Sc2Mo3O12 (Pbcn), interstitial Sc, in the growth that favours it most | r²SCAN with HSE06 band edges (remark: further charges may be stable) | formation energy in the +3 charge state with the Fermi level at the valence band maximum: -7.62 eV | formation energy in the +2 charge state with the Fermi level at the valence band maximum: -4.25 eV | formation energy in the +1 charge state with the Fermi level at the valence band maximum: 0.11 eV | formation energy in the 0 charge state with the Fermi level at the valence band maximum: 4.70 eV
Sr$_2$YAlTe$_5$ (Cmc2$_1$), vacant aluminum site (VAl), growth conditions most conducive to defect formation | r²SCAN+rVV10 with HSE06 band edges | formation energy in the -3 charge state with the Fermi level at the valence band maximum: 4.31 eV